Computed values

IrC (space group P6_3/mmc) (lattice fixed to that of IrB) was studied in HSE (remark: doubtful), where its mean Fermi speed equals 3.977 10⁵ m/s.
Within HSE, Ta3W2Rh (space group P4/mmm) is found to have a cell volume per atom of 16.5 Å3/atom.
NaHgBiS4 (space group I-4) was studied in PET-MAD-S 1.6+D3(BJ) (machine-learned potential), where its lowest zone-center optical phonon frequency (negative if imaginary) equals 32.63 cm⁻¹.
Within GGA-PBEsol, Tl3VSe2S2 (space group Fmm2) is found to have a cell volume per atom of 26.9 Å3/atom.
Within GGA-PBEsol, Mg5ZnO6 (space group P-3m1) is found to have a lowest zone-center optical phonon frequency (negative if imaginary) of 102.4 cm⁻¹, an orientation-averaged phonon thermal conductivity at 300 K of 14.41 W/(m·K), a basal-plane (⊥ c) lattice thermal conductivity at T = 300 K of 17.46 W/(m·K), a c-axis lattice thermal conductivity at 300 K of 8.324 W/(m·K) and an average κ_L at 300 K (isotopically pure) of 15.20 W/(m·K).
Within optB86b-vdW, Zr5Zn (space group P-62m) is found to have a cell volume per atom of 21.3 Å3/atom.
RbBrF2 (space group P63/mmc) was studied in MGGAC, where its conduction-band effective mass equals 1.13 m0.
Within SevenNet-0+D3(BJ) (machine-learned potential), LaAsO3 (space group R3m) is found to have a C44 of 13.28 GPa, a polycrystalline Poisson's ratio ν (Hill average) of 0.384, a longitudinal wave speed c_L in a polycrystal of 3.826 km s⁻¹, a v_t (polycrystal) of 1.663 km s⁻¹ and an elastic Debye temperature θ_D of 204.4 K.
Within PET-MAD-S 1.6 (machine-learned potential), TaVB4 (space group P6/mmm) is found to have a formation enthalpy of -0.75 eV per atom.
Within LDA, Li2IrIn (space group F-43m) is found to have a formation enthalpy of -0.27 eV per atom.
Y3CuAl5 (space group P-62m) was studied in r²SCAN, where its density of states within about 0.2 eV of the Fermi energy equals 0.388 states/eV per atom.
Within LDA, half-Heusler HfPtGe (uniaxially strained by +2.4% along [001]) is found to have a strain energy E_s of 4.156 meV/atom and a uniaxial stress (tension positive) of 3.019 GPa.